formula	space group	method	bulk modulus [GPa]	experiment
α-quartz silica	-	PET-OMAD-S (machine-learned potential)	33	bulk modulus 37.4 GPa (α-quartz, isothermal, Voigt-Reuss-Hill average from single-crystal data, ultrasonic)
YAg₂B₂C	I4/mmm, #139	r2SCAN	138	-